Crystal; Symmetry; Functional; Calculated bandgap [eV]
Y6As2SbBi3; C2/m; WC; 0.00